Computed values

Crystal & Space group & Case & Functional & Calculated largest eigenvalue gap in the neighborhood of the Fermi level [eV] & Calculated energy separation between the highest filled and lowest empty states [eV] \\
\hline
ordered In$_{0.5}$Al$_{1.5}$BP$_3$ & P1, triclinic & - & AM05 & 0.563 & 0.563 \\
WAlO$_4$ & C2/m, monoclinic & Be incorporated on the Al sublattice, 1/6 substitution & r²SCAN & 0.829 & 0.000 \\
lithium sodium carbonate & P$\bar{6}$2m, hexagonal & Cl incorporated on the O sublattice (5-fold site), 1/18 substitution & r2SCAN+D4 & 2.249 & 2.249 \\
LiScTi$_2$O$_6$ & R3, rhombohedral & neutral Li vacancy, supercell size: 40 atoms & r2SCAN+D3(BJ) & 3.454 & 0.000 \\